Simulation summary

| Crystal | System | Functional | Remark | Transition level above valence band of In0.5Ga0.5As (-1/-2) [eV] | Transition level below conduction band of In0.5Ga0.5As (-1/-2) [eV] | Transition level above valence band of amorphous Al2O3 (-1/-2) [eV] | Transition level below conduction band of amorphous Al2O3 (-1/-2) [eV] |
|---|---|---|---|---|---|---|---|
| Ga-on-As substitution close to the Al2O3/In0.5Ga0.5As(001) interface, In0.5Ga0.5As cation-terminated | within the In0.5Ga0.5As layer, 0.7 Å from its lower (001) face (cation-terminated) adjoining Al2O3 at interface 2, first shell 2 Ga + 2 In | HSE06 | one site in one model; one charge is only metastable; its depth differs with its charge; this method missed its lab check | 0.74 | -0.23 | 2.67 | 2.77 |